Computed values

[DFT-PBEsol] ordered Sn0.5Ge0.5Te (R3m): volume = 29 Å^3/atom
[r2SCAN+rVV10] MgPt (R-3m): density of states within about 0.2 eV of the Fermi energy = 0.414 states/eV per atom, average band velocity magnitude at EF = 8.577 10⁵ m/s
[BLYP] Sr2MgReO6 (Fm-3m), at p = 20 GPa: density of states within about 0.2 eV of the Fermi energy = 0.415 states/eV per atom
[DFT-PBE] PbCd2S2Se (P3m1): electron effective mass m* = 0.27 m_e